Calculated properties

rSCAN run on KAgCl3 in C2/c (remark: doubtful: it includes the strain energy of another functional's geometry) finished: energy relative to the R-3c structure = 40.06 meV/atom
PBEsol run on CuPtRhTi in Pmmm, at 6 GPa finished: volume = 13.3 Å³ per atom
r2SCAN run on CaAg2 in Imma, -1% biaxial strain in the (001) plane (remark: doubtful: the k-mesh, or the interpolation on it, may be too coarse) finished: density of states within about 0.2 eV of the Fermi level = 0.356 states/eV per atom
PBEsol run on AlGa2InP4 in P-42m finished: shear modulus (Hill average) = 44.32 GPa, Young's modulus (Hill average) = 112.3 GPa, elastic constant C11 = 119.1 GPa, elastic constant C12 = 59.53 GPa, elastic constant C13 = 59.98 GPa